DFT results

1. Ge₅SiN₈ [R3̄m, rhombohedral], S substitutional on N (next to 4 Ge), 1 out of 16: GGA-PBE lattice parameter a 5.931 Å, lattice constant c 14.41 Å, average bond length at the dopant site (4 nearest neighbors) 2.269 Å, change in cell volume per atom 5.281 %
2. wurtzite InN [P63mc], C substituting for N, 25% C: HSE06 computed HOMO-LUMO gap 0.000 eV
3. CuZnH₃ [Pm3̄m, cubic]: GGA-PBE density of electronic states g(E) within roughly 0.4 eV on either side of the Fermi level 0.217 states/eV per atom, elastic stiffness constant C11 59.20 GPa, elastic stiffness constant C12 76.05 GPa, elastic stiffness constant C44 -41.30 GPa
4. δ-WN [P6̄m2, hexagonal]: GGA-PBEsol density of electronic states g(E) within roughly 0.2 eV on either side of the Fermi level 0.494 states/eV per atom, avg. Fermi velocity v_F 7.261 10⁵ m/s
5. ScPtIn [P31m], neutral In vacancy, 27-atom cell, from the pure elements: MACE-MPA-0 (machine-learned potential) formation enthalpy 1.8 eV
6. Mo3SSe3Te2 [Cm], sheet, 1 layer: HSE06@PBE (remark: doubtful) ionization energy 5.3 eV
7. LaTaO4 [Cmc21]: HSE06 computed largest E_g near the Fermi energy 4.869 eV, computed HOMO-LUMO gap 4.869 eV
8. Na₄MoWO₈ [F4̄3m, cubic]: GGA-PBEsol directionally averaged hole effective mass (harmonic mean) 4.629 mₑ
9. B3AlP4 [P-4m2], neutral P vacancy (next to 2 B), 32-atom cell: GGA-PBEsol (remark: doubtful) total magnetization of the cell 0.999 Bohr magnetons
10. Ga₂AlAs₃ [Imm2, orthorhombic], (010) face, film 18.1 angstroms in thickness: GGA-PBEsol specific surface energy 0.7 J/m2
11. GaAl2 [I4/mmm], (001) surface, 5.9 Å film: PBE+D2 (remark: doubtful: it includes the strain energy of another functional's geometry) specific surface energy 1.2 J/m2
12. CdMg₂ZnSe₂Te₂ [Cmm2, orthorhombic]: GGA-PBE directionally averaged hole effective mass (harmonic mean) 0.315 mₑ, Hill shear modulus 15.78 GPa, Young's modulus (Voigt–Reuss–Hill average) 41.98 GPa, highest zone-center phonon frequency of the computed cell 265.9 cm^-1, E_mix (ref. CdZn₃Se₂Te₂ and CdMg₃Se₂Te₂, both Cmm2) 5.149 meV atom⁻¹, ν_VRH 0.330
13. CdSiCTe [P3m1], (11-20) surface, 5.8 Å film: GGA-PBE (remark: doubtful: the gap is so narrow that the bands may be crossed or inverted) computed bandgap energy 0.1 eV
14. BaAu₂ [P6/mmm, hexagonal], (112̄0) face, film 7.2 angstroms in thickness: GGA-PBEsol mean nearest-neighbor separation 2.940 Å, slab thickness d between the centres of the outermost atoms 4.703 Å, shortest interatomic contact 2.730 Å
15. RuPtO₄ [Cmmm, orthorhombic], (100) face, film 6.4 angstroms in thickness: GGA-PBE magnetization M 0.2 μB per atom
16. LiFeAs, (100) film, about 8 Å thick, with Cd for the outermost Li: GGA-PBE mean nearest-neighbor separation 2.475 Å, out-of-plane distance between the outermost atoms 6.190 Å, substituent–host nearest-neighbor distance in the film 2.766 Å
17. TaTi₃Si₄ [Pmmm, orthorhombic]: GGA-PBE lattice parameter a 3.599 Å, unit cell dimension b 4.408 Å, lattice constant c 7.572 Å
18. GeSi₂N₄ [P2₁/m, monoclinic], (010) face, film 4.4 angstroms in thickness: LDA mean nearest-neighbor separation 1.695 Å, slab thickness d between the centres of the outermost atoms 3.631 Å, shortest interatomic contact 1.610 Å
19. NbVO₅ [Cm, monoclinic]: MACE-MPA-0+D3(BJ) (machine-learned potential) volume per atom 13 A^3/atom
20. epsilon-FeSi-type NiSi, (001) face, film 9.0 angstroms in thickness: LDA density of electronic states g(E) within roughly 0.2 eV on either side of the Fermi level 0.295 states/eV per atom
21. SnPtS₃Se [P3m1, trigonal], with -0.8% equibiaxial strain parallel to (0001) in the ordered crystal's frame: r²SCAN0 computed largest E_g near the Fermi energy 2.193 eV, computed HOMO-LUMO gap 2.193 eV
22. L12 Fe₃Pt, (111) face, film 6.4 angstroms in thickness: GGA-PBEsol specific surface energy 2.3 J/m2
23. CsCdBr3 [P63/mmc], (10-10) surface, 13.2 Å film: LDA electron affinity 3.1 eV
24. HfZrC [Pmn2₁, orthorhombic], (100) face, film 6.6 angstroms in thickness: PET-OMat-S (machine-learned potential) specific surface energy 2.3 J/m2